r2SCAN gives 193Ir Mössbauer spectroscopy of Sr2ZnIrO6 [No. 87] a quadrupole splitting ΔE_Q of Ir of 0.35 mm/s, a V_zz(Ir) of 2.24 ×10²¹ V/m² and an asymmetry parameter of the electric field gradient at Ir of 0.00. r2SCAN gives the 193Ir Mössbauer spectrum of MgIrF6 [P312] a quadrupole splitting ΔE_Q of Ir of 7.11 mm/s, a V_zz(Ir) of 46.1 ×10²¹ V/m² and an asymmetry parameter of the electric field gradient at Ir of 0.00. r2SCAN gives the 193Ir Mössbauer spectrum of Ca2IrAl3 [R-3m] a quadrupole splitting ΔE_Q of Ir of -0.14 mm/s, a V_zz(Ir) of -0.92 ×10²¹ V/m² and an asymmetry parameter of the electric field gradient at Ir of 0.00. r2SCAN predicts that the 197Au Mössbauer spectrum of BaAgAuZn2 [Imm2] has a quadrupole splitting ΔE_Q of Au of -1.71 mm/s, a V_zz(Au) of -16.1 ×10²¹ V/m² and an asymmetry parameter of the electric field gradient at Au of 0.05. r2SCAN gives 197Au Mössbauer spectroscopy of Y2AuSi3 [No. 69] a quadrupole splitting ΔE_Q of Au of 0.53 mm/s, a V_zz(Au) of 5.02 ×10²¹ V/m² and an asymmetry parameter of the electric field gradient at Au of 0.13. r2SCAN gives the 197Au Mössbauer spectrum of LaAuGa [Pnma] a quadrupole splitting ΔE_Q of Au of 2.53 mm/s, a V_zz(Au) of 23.7 ×10²¹ V/m² and an asymmetry parameter of the electric field gradient at Au of 0.23. r2SCAN gives 197Au Mössbauer spectroscopy of NiAuZn4 [No. 12] a quadrupole splitting ΔE_Q of Au of 1.46 mm/s, a V_zz(Au) of 12.0 ×10²¹ V/m² and an asymmetry parameter of the electric field gradient at Au of 0.95. r2SCAN gives 197Au Mössbauer spectroscopy of Ba12PdAu6 [No. 148] a quadrupole splitting ΔE_Q of Au of -1.63 mm/s, a V_zz(Au) of -14.7 ×10²¹ V/m² and an asymmetry parameter of the electric field gradient at Au of 0.55. r2SCAN predicts that 197Au Mössbauer spectroscopy of Fe4Pt5Au [No. 123] has a quadrupole splitting ΔE_Q of Au of 0.24 mm/s, a V_zz(Au) of 2.24 ×10²¹ V/m² and an asymmetry parameter of the electric field gradient at Au of 0.00. r2SCAN predicts that 193Ir Mössbauer spectroscopy of CeIrGeH [No. 187] has a quadrupole splitting ΔE_Q of Ir of 4.30 mm/s, a V_zz(Ir) of 27.9 ×10²¹ V/m² and an asymmetry parameter of the electric field gradient at Ir of 0.00. r2SCAN predicts that 193Ir Mössbauer spectroscopy of La2CoIr [No. 38] has a quadrupole splitting ΔE_Q of Ir of 3.53 mm/s, a V_zz(Ir) of 20.4 ×10²¹ V/m² and an asymmetry parameter of the electric field gradient at Ir of 0.89. r2SCAN predicts that 193Ir Mössbauer spectroscopy of Y3IrGa3Ge2 [No. 189] has a quadrupole splitting ΔE_Q of Ir of 0.82 mm/s, a V_zz(Ir) of 5.30 ×10²¹ V/m² and an asymmetry parameter of the electric field gradient at Ir of 0.00. r2SCAN gives 197Au Mössbauer spectroscopy of Y2AuAl [No. 38] a quadrupole splitting ΔE_Q of Au of 3.45 mm/s, a V_zz(Au) of 32.5 ×10²¹ V/m² and an asymmetry parameter of the electric field gradient at Au of 0.03. r2SCAN predicts that 193Ir Mössbauer spectroscopy of V6IrAl [No. 38] has a quadrupole splitting ΔE_Q of Ir of -0.94 mm/s, a V_zz(Ir) of -5.91 ×10²¹ V/m² and an asymmetry parameter of the electric field gradient at Ir of 0.46. r2SCAN gives the 193Ir Mössbauer spectrum of Zr2Fe3Ir [R-3m] a quadrupole splitting ΔE_Q of Ir of -3.05 mm/s, a V_zz(Ir) of -19.8 ×10²¹ V/m² and an asymmetry parameter of the electric field gradient at Ir of 0.00. r2SCAN predicts that 197Au Mössbauer spectroscopy of YScPtAu [No. 99] has a quadrupole splitting ΔE_Q of Au of -0.50 mm/s, a V_zz(Au) of -4.74 ×10²¹ V/m² and an asymmetry parameter of the electric field gradient at Au of 0.00. r2SCAN gives the 197Au Mössbauer spectrum of BiAuO2 [R-3m] a quadrupole splitting ΔE_Q of Au of -4.18 mm/s, a V_zz(Au) of -39.4 ×10²¹ V/m² and an asymmetry parameter of the electric field gradient at Au of 0.00. r2SCAN gives 193Ir Mössbauer spectroscopy of Ca2Ir2Ga3 [No. 12] a quadrupole splitting ΔE_Q of Ir of -4.44 mm/s, a V_zz(Ir) of -27.6 ×10²¹ V/m² and an asymmetry parameter of the electric field gradient at Ir of 0.53. r2SCAN predicts that the 193Ir Mössbauer spectrum of V11Ir [Immm] has a quadrupole splitting ΔE_Q of Ir of 0.16 mm/s. r2SCAN gives the 197Au Mössbauer spectrum of Ti4AuSiN2 [P-6m2] a quadrupole splitting ΔE_Q of Au of -3.32 mm/s, a V_zz(Au) of -31.3 ×10²¹ V/m² and an asymmetry parameter of the electric field gradient at Au of 0.00. r2SCAN gives 197Au Mössbauer spectroscopy of Sc3Au2Ga4 [No. 12] a quadrupole splitting ΔE_Q of Au of 3.65 mm/s, a V_zz(Au) of 34.2 ×10²¹ V/m² and an asymmetry parameter of the electric field gradient at Au of 0.17. r2SCAN predicts that 193Ir Mössbauer spectroscopy of ordered Ba3.5Ca0.5IrO6 [No. 155] has a quadrupole splitting ΔE_Q of Ir of -4.45 mm/s, a V_zz(Ir) of -28.3 ×10²¹ V/m² and an asymmetry parameter of the electric field gradient at Ir of 0.35. r2SCAN gives 197Au Mössbauer spectroscopy of Mg4AuGa3 [No. 123] a quadrupole splitting ΔE_Q of Au of 0.29 mm/s, a V_zz(Au) of 2.69 ×10²¹ V/m² and an asymmetry parameter of the electric field gradient at Au of 0.00. r2SCAN gives 193Ir Mössbauer spectroscopy of CaTaVIr2 [No. 119] a quadrupole splitting ΔE_Q of Ir of -4.02 mm/s, a V_zz(Ir) of -26.0 ×10²¹ V/m² and an asymmetry parameter of the electric field gradient at Ir of 0.00.